- initially clean rutile TiO2(110) with 1.7 adsorbed HCl molecules per nm², 1.15 nm² cell: r2SCAN+rVV10 (remark: from a provisional projection; sensitive to the slab's thickness) initial-state average ICOHP of the back bonds to Ti left unbroken, for surface O that gains 1 added H neighbours -6.06 eV, mean ICOHP of the intact O–Ti back bonds after modification, for surface O bonded to 1 added H -3.70 eV